Q: What does ωB97X-D3(BJ) give for the gas-phase oxidative addition of HBr to Ru(dmbd)(CO)$_2$ to give RuH(dmbd)Br(CO)$_2$ (dmbd: 2,3-dimethylbutadiene) (remark: the path may end in a higher isomer of the product)?
A: The Hirshfeld charge on the Ru in the product is 0.27 e.

Q: What does ωB97X-D3(BJ) give for the gas-phase reaction Ru(chd)(CO)2 + Si(OH)2(OSiH3)2 → RuH(OSi(OH)(OSiH3)2)(chd)(CO)2 (second reactant: a molecular model of a geminal silanol; surface modeled: silica; chd: 1,3-cyclohexadiene) (remark: the new group bends back onto the metal, which a surface may not allow)?
A: The Hirshfeld charge on the Ru in the product is 0.33 e.

Q: What does ωB97X-D3(BJ) give for the gas-phase reaction Ru(dmbd)(CO)2 + Si(CH3)(OSiH3)3 → Ru(Si(OSiH3)3)(dmbd)(CH3)(CO)2 (second reactant: a molecular model of a methyl; surface modeled: a low-k organosilicate; dmbd: 2,3-dimethylbutadiene)?
A: The Hirshfeld charge on the Ru in the product is 0.28 e.